Simulation summary

r2SCAN+U run on KNaUBr6 (potassium sodium uranium bromide) in P-31c, no. 163 finished: magnetization M = 0.22 μB per atom
HSE06 run on Cu(SeO2)2(AsF6)2 in C2, no. 5 finished: theoretical smallest valence-to-conduction band separation at the same k-point = 3.99 eV
r2SCAN run on Cs2AgF4 in Cmce finished: effective hole mass parallel to b = 0.89 m₀, hole effective mass along [001] = 0.89 m₀
r2SCAN shifted to the HSE06 gap run on Na7NbP4 in Pmn21 finished: refractive index n (λ → ∞) = 2.65, ion-clamped dielectric constant = 7.05, n at 589 nm = 3.54, double refraction at long wavelengths = 0.044, birefringence at a wavelength of 589 nm = 0.166, direct absorption onset at α = 1 μm⁻¹ = 2.01 eV
HSE06 run on Li8InO6 (lithium indium oxide) in R-3, no. 148 finished: theoretical spin-resolved band gap (one channel) = 6.29 eV
r2SCAN run on LaCH in C2/m, no. 12 finished: 5d-projected electron count per La site in the occupied bands = 1.8, centroid of the occupied La 5d PDOS (EF = 0) = -3.13 eV, 4f-projected electron count per La site in the occupied bands = 0.2, centroid of the occupied La 4f PDOS (EF = 0) = -2.75 eV, 2p-projected electron count per C site in the occupied bands = 3.0, centroid of the occupied C 2p PDOS (EF = 0) = -4.39 eV
r2SCAN run on intermetallic BaAu4Al4 in I4/m, no. 87 finished: DOS at EF with SOC = 0.19 per eV per atom
r2SCAN run on intermetallic YMg7Ni5 in Imm2, no. 44 finished: heat of formation = -0.11 eV/atom
r2SCAN run on La3CoC4 (lanthanum cobalt carbide) in C2/m, no. 12 finished: real part of the dielectric function at 633 nm = -1.2, absorptive part ε2 of the complex permittivity for 633 nm light = 13
r2SCAN run on BaMg2F7 in Cmmm finished: heat of formation = -3.48 eV/atom
r2SCAN run on intermetallic HfTaIr in Pmmn, no. 59 finished: imaginary part of the interband dielectric function at 0.5 eV = 72, imaginary part of the interband dielectric function at 0.75 eV = 56, imaginary part of the interband dielectric function at 1 eV = 42, imaginary part of the interband dielectric function at 1.25 eV = 41, imaginary part of the interband dielectric function at 1.5 eV = 31, imaginary part of the interband dielectric function at 2 eV = 21
r2SCAN run on Ca2Pt3Sb (calcium platinum antimonide) in R-3m, no. 166 finished: CIELAB lightness = 83, CIE a* = 0.00, CIELAB b* (+ yellow, − blue) = 3, chroma C* = 3
r2SCAN run on Cr19S30 in P-1 finished: Fermi-level density of states = 0.28 per eV per atom
r2SCAN+rVV10 run on C9H11ClFNPd in P-1, no. 2 finished: conduction-band effective mass 19° off the ac-plane normal = 7.3 m₀, c-axis electron effective mass = 20 m₀, me* at 15° from the (100) plane normal = 38 m₀
r2SCAN+rVV10 shifted to the HSE06 gap run on Fr2Ag2HfSe4 (francium silver hafnium selenide) in C222, no. 21 finished: direct absorption onset at α = 1 μm⁻¹ = 3.14 eV, theoretical onset energy in excess of the band gap Eg = 0.54 eV, direct absorption onset at α = 10 μm⁻¹ = 3.63 eV, absorption coefficient at 589 nm from direct transitions = 0.00 per μm, ideal solar cell efficiency for a 0.5 μm thick absorber with direct absorption only = 2.9 %
r2SCAN run on TbVO4 in I41/amd finished: ⟨V_Bader⟩(Tb) = 13.3 Å³, ⟨V_Bader⟩(V) = 7.4 Å³, ⟨V_Bader⟩(O) = 15.0 Å³